According to r2SCAN+DMFT on the frontier bands at 1100 K, paramagnetic, CaTcO₃ (Pnma, orthorhombic) (bands: r2scan, kelvin: 1100) has a band gap in the paramagnetic state (frontier-band DMFT) of 1.5 eV and a single-axis long-lived local moment of the paramagnetic phase with the frontier bands treated in DMFT of 2.9 Bohr magnetons.

At the r2SCAN+DMFT on the frontier bands at 1200 K, paramagnetic level, BaMo(PO₄)₂ (C2/m, monoclinic) (bands: r2scan, kelvin: 1200) shows a band gap in the paramagnetic state (frontier-band DMFT) of 3.2 eV and a single-axis long-lived local moment of the paramagnetic phase with the frontier bands treated in DMFT of 2 Bohr magnetons.